DFT results

AlB3P4 in P-43m, no. 215, +4.5% uniaxial strain along [111]
functional: DFT (PBE)
CBM effective mass: 0.37 m_e

ordered Zr0.25Ti0.75O2 in P-4m2, no. 115, -3.6% biaxial strain in the (110) plane
functional: GLLB-SC
CBM effective mass: 0.89 m_e

Zr2SrBaO6 in P4/mmm, no. 123, +2.4% uniaxial strain along [001]
functional: DFT (PBE)
CBM effective mass: 0.52 m_e

Sn2ZrHfSe8 in C2, no. 5, -2% biaxial strain in the (010) plane
functional: r2SCAN meta-GGA
CBM effective mass: 0.56 m_e

TiCa2GeN4 in I-4, no. 82, -3% biaxial strain in the (001) plane
functional: DFT (PBEsol)
CBM effective mass: 0.96 m_e

PbSi4C5 in R3m, no. 160, -1.2% biaxial strain in the (0001) plane
functional: r2SCAN meta-GGA
CBM effective mass: 0.38 m_e

TiHfPb2O6 in P4mm, no. 99
functional: WC
CBM effective mass: 0.83 m_e

La2PbS4 in I-42d
functional: DFT (PBEsol)
CBM effective mass: 0.47 m_e

NaLi3H8N4 in C2, at 3 GPa
functional: DFT (PBEsol)
CBM effective mass: 0.52 m_e

Al3B5N8 in Cm, +2% uniaxial strain along [100], other dimensions held
functional: optB88-vdW
CBM effective mass: 0.42 m_e

orthorhombic germanium monosulfide in Pnma, no. 62, +3.6% biaxial strain in the (100) plane
functional: DFT-LDA
CBM effective mass: 0.27 m_e

defect chalcopyrite ZnGa2Se4 in I-4, +1.5% shear strain between [110] and [001]
functional: DFT (PBEsol)
CBM effective mass: 0.13 m_e

Zn3Cd5S4Se4 in Cm, no. 8
functional: DFT (PBEsol)
CBM effective mass: 0.09 m_e

Hf2BiKO6 in Pmm2, no. 25, +3% uniaxial strain along [100], other dimensions held
functional: DFT (PBEsol)
remark: doubtful
CBM effective mass: 1.39 m_e

cristobalite-type boron phosphate, -0.5% uniaxial strain along [110]
functional: RPBE
CBM effective mass: 0.59 m_e

wurtzite Si0.5Ge0.5 in P63mc, no. 186
functional: DFT (PBE)
CBM effective mass: 0.13 m_e

θ-alumina, -4.5% biaxial strain in the (001) plane
functional: r2SCAN meta-GGA
CBM effective mass: 0.43 m_e

ordered In0.5Al0.5Sb in P-4m2, no. 115, +2% biaxial strain in the (110) plane, other dimensions held
functional: DFT (PBEsol)
remark: doubtful: the gap is so narrow that the bands may be inverted
CBM effective mass: 0.02 m_e

Ge2Sb2S2Te3 in Cm, no. 8
functional: DFT (PBE)
CBM effective mass: 0.13 m_e

AlInPAs in R3m, no. 160, -1.5% biaxial strain in the (0001) plane, other dimensions held
functional: DFT-LDA
CBM effective mass: 0.31 m_e

S in P3221, +1.5% biaxial strain in the (0001) plane, other dimensions held
functional: PBEsol+D3
CBM effective mass: 0.50 m_e

ScTaO4 (scandium tantalate) in I41/a, no. 88
functional: DFT (PBE)
CBM effective mass: 1.69 m_e

AlGaInN3 in Imm2, no. 44
functional: PBEsol+D3(BJ)
CBM effective mass: 0.15 m_e

SnF4 in I4/mmm, at 2 GPa
functional: RPBE+D3
CBM effective mass: 0.56 m_e

SnSiO4 in P2
functional: PBEsol+D3
CBM effective mass: 0.46 m_e

BaCaMg4P4 in P2/m, +2% biaxial strain in the (100) plane
functional: DFT (PBEsol)
CBM effective mass: 0.36 m_e

Pb2ZrTiO6 in I4/m
functional: DFT (PBEsol)
remark: doubtful
CBM effective mass: 0.78 m_e

MgZnHf2O6 in R3
functional: GLLB-SC
CBM effective mass: 0.48 m_e

Al4GaYN6 in Cm, no. 8, +4.5% biaxial strain in the (100) plane, other dimensions held
functional: DFT (PBE)
CBM effective mass: 0.23 m_e

Al5P2As2Sb in I-4m2, no. 119
functional: mBJ
remark: doubtful
CBM effective mass: 0.50 m_e

TiSnSi2O8 in Cmmm, no. 65
functional: DFT (PBEsol)
remark: doubtful
CBM effective mass: 1.62 m_e

AlGaInSb3 in P3m1, no. 156
functional: r2SCAN meta-GGA
remark: doubtful: the gap is so narrow that the bands may be inverted
CBM effective mass: 0.03 m_e